| Formula | Symmetry | Theory | Maximum local magnetic moment [Bohr magnetons] | Magnetization [T] | Absolute spin polarisation at the Fermi level [%] | Lowest energy among non-FM spin configurations, referenced to FM [meV per magnetic atom] |
|---|---|---|---|---|---|---|
| ZrNb2Fe9 | R-3m, #166 | DFT-r2SCAN | 2.63 | 1.32 | 18 | 23 |